{"compound": "CdSn2O2Br2", "space_group": "C2/m", "method": "r2SCAN+rVV10", "lattice constant a [Å]": 12.57, "unit cell dimension b [Å]": 3.726, "unit-cell edge length c [Å]": 8.278, "crystal density [g/cm^3]": 5.727, "average distance from each atom to its closest neighbor [Å]": 2.346, "β angle of the conventional unit cell [degrees]": 125.9}
{"compound": "BaCa4Cd", "space_group": "P4/mmm, #123", "system": "-3% (001) biaxial strain", "method": "r2SCAN+D3(BJ)+SOC", "volume per atom [Å^3/atom]": 39.5}
{"compound": "K2LiAgThO4", "space_group": "Cm, #8", "method": "r2SCAN+D4", "volume per atom [Å^3/atom]": 16.5}
{"compound": "Ba2Nb2O7", "space_group": "C2/m, #12", "system": "under 8 GPa pressure", "method": "r2SCAN meta-GGA", "computed E_g [eV]": 3.71}
{"compound": "Ga3AlN3As", "space_group": "P3m1, #156", "method": "SCAN+rVV10", "E_form [eV atom⁻¹]": -0.42}
{"compound": "chalcopyrite-type ZGP", "system": "(110) in-plane biaxial strain of +1%, no out-of-plane cell relaxation", "method": "r2SCAN meta-GGA", "min. optical phonon freq. at Γ (imag. as negative) [cm⁻¹]": 102.5, "average electronic part of the relative permittivity": 10.69, "mean long-wavelength refractive index": 3.269, "experiment": "unstrained ZnGeP2 (chalcopyrite, I-42d): electronic permittivity 10.07, refractive index 3.1 (mid-infrared)"}
{"compound": "Ba2Rh2Zn", "space_group": "Immm, #71", "method": "PET-OMat-S (machine-learned potential)", "shear modulus (VRH average) [GPa]": 17.94, "E_VRH [GPa]": 46.82, "polycrystalline Poisson's ratio ν (Hill average)": 0.305, "polycrystalline longitudinal sound velocity [km s⁻¹]": 3.016, "transverse wave speed c_T in a polycrystalline solid [km s⁻¹]": 1.598, "Debye temperature from elastic wave velocities [K]": 179.9}
{"compound": "perovskite Ti3AlC", "method": "optB88-vdW", "density of electronic states g(E) within roughly 0.2 eV on either side of the Fermi level [states/eV per atom]": 0.618}
{"compound": "InCoF6", "space_group": "R-3, #148", "method": "r2SCAN meta-GGA", "remark": "doubtful: the run may have ended in a false, metastable or unconverged electronic or spin state", "density of electronic states g(E) within roughly 0.2 eV on either side of the Fermi level [states/eV per atom]": 0.658, "spin polarization ratio near the Fermi energy [%]": -100}
{"compound": "TaNbZn", "space_group": "P4/nmm", "method": "HSE12", "density of electronic states g(E) within roughly 0.2 eV on either side of the Fermi level [states/eV per atom]": 0.719}
{"compound": "ordered MgSe0.5Te0.5", "space_group": "P3m1, #156", "system": "under 1.5 GPa pressure", "method": "revPBE0", "computed smallest direct gap [eV]": 3.441}
{"compound": "CaAs2", "space_group": "P21/m", "method": "PET-OMAD-S (machine-learned potential)", "shear modulus (VRH average) [GPa]": 29.89, "E_VRH [GPa]": 75.23, "polycrystalline Poisson's ratio ν (Hill average)": 0.258, "polycrystalline longitudinal sound velocity [km s⁻¹]": 4.371, "transverse wave speed c_T in a polycrystalline solid [km s⁻¹]": 2.495, "Debye temperature from elastic wave velocities [K]": 295.1}
{"compound": "inverse perovskite La3InO", "method": "HSE06 hybrid DFT", "min. optical phonon freq. at Γ (imag. as negative) [cm⁻¹]": 86.71}
{"compound": "Pt6In2N", "space_group": "Fm-3m", "method": "HSE06 hybrid DFT", "remark": "without LO-TO splitting", "highest phonon wavenumber at q = 0 (without LO–TO splitting) [cm⁻¹]": 387}
{"compound": "ordered HgSe0.8Te0.2", "space_group": "R3m, #160", "system": "uniaxial [0001] strain of +2.4%, laterally clamped", "method": "SevenNet-0 (machine-learned potential)", "remark": "without LO-TO splitting", "highest phonon wavenumber at q = 0 (without LO–TO splitting) [cm⁻¹]": 151}
{"compound": "BaCu3O4", "space_group": "Cmmm, #65", "system": "+1% (010) biaxial strain", "method": "DFT (PBEsol)", "remark": "without LO-TO splitting", "highest phonon wavenumber at q = 0 (without LO–TO splitting) [cm⁻¹]": 543}